P1 Sn1 Te2 Y4 (Imma), ordered C2/m structure with 62% unlike-atom pairs by HSEsol (remark: doubtful: it includes the strain energy of another functional's geometry) => E − E(P2/m order, 46% unlike pairs) 73.99 meV/atom
Ir4 Ni1 Rh5 (P4/mmm) by r²SCAN => cell volume per atom 13.7 Å^3/atom
Mo3Rh (Pm-3n), +1.5% biaxial strain in the (110) plane by r²SCAN => mass density 10.47 g/cm3, average distance from each atom to its closest neighbor 2.556 angstrom, shortest bond length from Rh to its first coordination sphere 2.752 angstrom, distance from rhodium to the furthest atom in its first coordination sphere 2.805 angstrom, perpendicular strain ε⊥ along the (110) normal -1.450 %
C1 Ge3 (Imm2) by LDA => density of states within about 0.2 eV of the Fermi energy 0.087 states/eV per atom
Fe4IrMnSi2 (P-4m2) by TM => calculated band gap 0.00 eV
Ni7 Pt1 Sn8 (P-3m1) by PBEsol => density of states within about 0.4 eV of the Fermi energy 0.458 states/eV per atom
C1 N3 Nb1 Ti3 (Amm2) by TM => E_f -1.49 eV per atom
Mg3Pd4Al2 (P-3m1), on the lattice of Mg3Pd4Hg2 by r²SCAN => average distance from each atom to its closest neighbor 2.665 angstrom, average Al-site bond length (14 nearest neighbors) 2.967 angstrom
Co1 Fe5 Rh2 (P4/mmm) by MACE-MPA-0 (machine-learned potential) => transverse elastic wave velocity in the polycrystal 3.116 km/s, θD from elastic constants 444.3 K
CrFe2Ni5 (I4/mmm) by PBEsol+DMFT => largest persistent d-electron local moment in the paramagnet 2.041 μB, largest instantaneous d-shell moment m_inst 2.601 μB
Ge1 Pb5 Sn2 (Imm2) by HSE06 => calculated band gap 0.00 eV
Cu2 Pd1 Sn4 (R-3m) by PET-OMat-S (machine-learned potential) (remark: without LO-TO splitting) => highest Γ-point phonon frequency 191 cm-1
O4 Ta1 Ti1 (P2/c) by PBEsol => lowest Γ-point phonon frequency excluding acoustic modes (imaginary reported as negative) 60.89 cm-1
Al2 As5 Ga3 (I-4m2), -1% (001) biaxial strain by r²SCAN => perpendicular strain ε⊥ along the (001) normal 0.898 %
Ba1 Ca1 Cd8 Co4 Mg4 Sr2 (I4/mmm) by HSE06 => density of states within about 0.4 eV of the Fermi energy 0.367 states/eV per atom
wolframite-type InNbO4 by DD-r2SCANH => calculated band gap 5.38 eV
MgSc2Fe (P4/mmm), -2% biaxial strain in the (001) plane by AM05 (remark: doubtful) => density of states within about 0.2 eV of the Fermi energy 0.517 states/eV per atom, average Fermi velocity 3.562 10⁵ m/s
S1 Se3 Sn2 (P3m1) by LDA => E_f -0.17 eV per atom
Co1 Pd1 Rh1 Y4 (P2/m) by GAM => cell volume per atom 23.3 Å^3/atom
Mg2Cu3SbO6 (R-3c) by LDA => calculated minimum direct band gap 1.152 eV
I4 S1 W1 (P-1) by rev-vdW-DF2 => cell volume per atom 33.6 Å^3/atom
AgCu2I4 (P-42m), +2% biaxial strain in the (110) plane by PBEsol => density of states within about 0.2 eV of the Fermi energy 0.748 states/eV per atom, total energy per atom referenced to zero strain 2.962 meV/atom, average in-plane stress (σxx + σyy)/2 (tensile > 0) 0.755 GPa
NaGaCl3Br (Cc) by PBEsol => directionally averaged hole effective mass (harmonic mean) 1.763 m_e, energy relative to the P1 ordering -2.061 meV/atom
Ga2 Ir2 La1 (I4/mmm) by r²SCAN => E_f -0.82 eV per atom